Computed values

| Formula | Space group | Case | Method | Result |
|---|---|---|---|---|
| Ti3MoAl8 | No. 44 | -3% uniaxial strain parallel to [100] | DFT (PBEsol) | cell length a 3.792 Å; b-axis length 3.969 Å; unit-cell parameter c 24.27 Å; mass per unit volume 4.141 g/cm³; average distance from each atom to its closest neighbor 2.669 Å; shortest bond length from Al to its first coordination sphere 2.614 Å |
| W3GeSi5 | No. 42 | -2% uniaxial strain parallel to [001] | DFT (PBE) | energy relative to the unstrained structure 8.550 meV per atom; tension-positive uniaxial stress -10.06 GPa |